Calculated properties

Q: What does HSE06 give for interstitial Na in YAl3N4 (Cm) (an ordered alloy) (remark: a lower state may be missing; a further charge may be stable; this method missed its lab check)?
A: The most positive thermodynamically stable charge state is 1 e and the lowest value of q among the stable charge states is 0.00 e.

Q: What does HSE06 at r2SCAN's lattice give for a defect pair of a scandium-for-gallium substitution and the hydrogen interstitial (Sc_{Ga}–H_{i}) in gallium nitride (charge -1, Cs symmetry, local vibrational mode: the 3rd highest of 4)?
A: The harmonic wavenumber is 1194 cm^-1.

Task: estimate the ωB97M-V/SMD//B3LYP-D4 result for Si–O bond cleavage in Si(OH)F2-OH by F⁻ in aqueous solution (3 extra explicit H2O, [etchant] = 1 M, associative pathway) (remark: this method missed its lab check).
Answer: E_elec(RC) rel. to isolated reactants -64.9 kJ/mol, electronic energy of the Si–F bond-forming first transition state with respect to the separated reactants -54.0 kJ/mol, ΔE_elec of the first intermediate (adduct) vs. separated reactants -93.7 kJ/mol, second-transition-state electronic energy ΔE measured from the isolated reactants (Si–O bond making) -56.8 kJ/mol, relative electronic energy of the second intermediate (adduct, separated reactants set to zero) -61.8 kJ/mol and electronic energy change from the separate reactants to transition state 3 (2 hydrogen transfers) -17.2 kJ/mol

Q: What does LAK on r2SCAN geometries give for SiGe (F-43m) with Tl on 3.12% of the Ge sites (7.3×10²⁰ cm⁻³) (ordered alloy, periodic array of neutral dopants, at the undoped r2SCAN lattice, no spin-orbit coupling) (remark: not checked against measurements)?
A: The energy shift of the top of the valence band on doping, with the cores of the host atoms lined up is 0.211 eV, the spectral weight retained by the valence band edge is 85 %, the atom-projected weight of Tl at the valence band edge EV is 7.5 %, the CBM shift upon doping, with host-core alignment is 0.056 eV, the spectral weight retained by the conduction band edge is 98 % and the CBM weight on Tl is 1.2 %.

Q: What does rev-vdW-DF2 on r2SCAN+rVV10 geometries give for one NH3 molecule in amorphous SiO2 of ordinary density, built by bond switching (at one cell's lowest site, centred 2.28 Å from the nearest atom of the undisturbed glass, closest contact N to Si 2.01 Å) (remark: not checked against measurements; the glass is a bond-switching model)?
A: The insertion energy (from the gas phase, negative when bound) is -0.61 eV.

Task: estimate the HSE06 on r2SCAN geometries result for an O atom (bonded to 1 In, 1 Ga and 2 Zn; 2.66 Å from the defect) at interstitial H (charge -1; as H on metal; nearest metals Ga at 1.6 Å, Zn at 2.5 Å, Zn at 2.8 Å, Ga at 3.1 Å and Ga at 3.2 Å) in amorphous InGaZnO4 (cooled at 270 K/ps) (remark: such values missed their lab check; a learned potential made the glass; usually not the lowest form at this charge).
Answer: C_Q (e²qQ/h) of ¹⁷O 4.05 MHz

Q: What does HSE06 give for a silicon-site vacancy (V_{Si}) in zinc blende Si0.5Ge0.5 (F-43m, #216) (an ordered alloy, charge -1, spin 3/2, about Td symmetry, nucleus: Ge with 3 Si at 2.42 Å, with the most spin, mean of 4 alike)?
A: The local spin population from Voronoi analysis is 0.368 electrons, the local s-channel spin population (PAW-sphere projection) is 0.063 electrons, the p contribution to the site's PAW-sphere spin magnetisation is 0.152 electrons and the integrated d spin density inside the atomic PAW sphere is 0.002 electrons.

Task: estimate the HSE06 ΔSCF result for a Hf atom (bonded to 6 O at 2.04 to 2.22 Å; 2.2 Å from the defect's centre; 1.5 Å into the orthorhombic Hf0.5Zr0.5O2 from the interface) at an O vacancy (charge +2; 0.4 Å into the orthorhombic Hf0.5Zr0.5O2 from the interface) in a stack of orthorhombic-phase (100) Hf0.5Zr0.5O2 on top of a-SiO2 (remark: atoms' shifts narrowly missed their lab check; one small model of the interface; the alloy is an ordered stand-in; atoms move off their sites; the frozen core made Hf's shifts 21% too large in test molecules).
Answer: Hf 4f core-level shift relative to the same atom in the defect-free structure 1.02 eV

Task: estimate the PBE0-D3(BJ) result for gaseous MgCl(NEtMe).
Answer: r(Mg-Cl) between the central atom and the ligand 2.187 Å, r(Mg-N) between the central atom and the ligand 1.890 Å, central Mg atomic charge from intrinsic atomic orbitals 1.60 e and net Bader charge on the Mg center 1.68 e

Task: estimate the HSE06 ΔSCF on r2SCAN geometries result for an O atom (neighbours Zn at 2.02 Å (which has 4 O), In at 2.13 Å (5 O), In at 2.23 Å (5 O), In at 2.26 Å (5 O); 2.54 Å from the defect) at interstitial H (charge -1; as H on metal; nearest metals In at 1.8 Å, In at 2.0 Å, In at 2.9 Å, In at 3.0 Å and Ga at 3.0 Å) in amorphous In-Ga-Zn-O (In:Ga:Zn = 4:1:1) (remark: not checked against measurements; a learned potential made the glass; usually not the lowest form at this charge; without the cell's charged background, about 0.2 eV higher per unit of positive charge).
Answer: O 1s core-level binding energy shift relative to the O average in the defect-free film -0.65 eV

Q: What does r2SCAN on r2SCAN+rVV10 geometries give for a surface Ru atom (bonded to 9 Ru, and to Ga and Cl of the adsorbate; 0.1 Å above the adsorbate-free surface's top heavy atom; one of 3 alike) beside intact adsorbed GaCl3 on bare Ru(0001) (coverage 0.99 per nm²) (remark: at best metastable, as a reacted form is lower)?
A: The ground-state q_Bader(Ru) is -0.01 e and the Bader atomic charge q(Ru) in the core-hole final state, hole charge counted is -0.28 e.

Q: What does transition-state theory with Eckart tunneling on ωB97M-V//ωB97X-D3(BJ) give for the gas-phase reaction between MoO2Cl2 and H2 yielding the addition product MoH(O)(OH)Cl2 (remark: not checked against measurements; may be far slower at low pressure)?
A: The log10 of the high-pressure-limit rate constant (cm³ molecule⁻¹ s⁻¹) at 100 °C is -35.5, the log10 of the high-pressure-limit rate constant (cm³ molecule⁻¹ s⁻¹) at 200 °C is -30.9, the log10 of the high-pressure-limit rate constant (cm³ molecule⁻¹ s⁻¹) at 300 °C is -27.6 and the log10 of the high-pressure-limit rate constant (cm³ molecule⁻¹ s⁻¹) at 400 °C is -25.3.